First-principles data

The (110) surface of Ta3Ti [Fm-3m] (7.0 Å film) was studied in r²SCAN, where its surface energy equals 2.38 J/m2. Within r²SCAN, the (11-20) surface plane of BeNaAs [P63/mmc, No. 194] (5.7 Å film) is found to have a surface energy of 0.93 J/m2. The (11-20) surface plane of WC-type TaN (4.4 Å film) was studied in MACE-MPA-0 (machine-learned potential), where its surface energy equals 2.71 J/m2. Within LDA, the (110) surface plane of cubic GaSb (10.7 Å film) is found to have a surface energy of 0.67 J/m2. Within GGA-PBE, the (010) surface plane of WTaO4 [Cmmm, No. 65] (10.7 Å film) is found to have a surface energy of 1.38 J/m2. The (100) surface plane of Co3PtPd2O6 [C2/m, No. 12] (19.0 Å film) was studied in PET-MAD-S 1.6 (machine-learned potential), where its surface energy equals 2.66 J/m2. Within PW91, the (10-10) surface plane of PtCo2Si6 [P-3m1, No. 164] (13.2 Å film) (remark: doubtful: it includes the strain energy of another functional's geometry) is found to have a surface energy of 1.54 J/m2. The (001) surface plane of MgO [Fm-3m, No. 225] (8.4 Å film) was studied in rSCAN (remark: doubtful: it includes the strain energy of another functional's geometry), where its surface energy equals 1.11 J/m2. Experiment gives it a surface energy of 1.2 J/m² ((001) face, extrapolated to 0 K).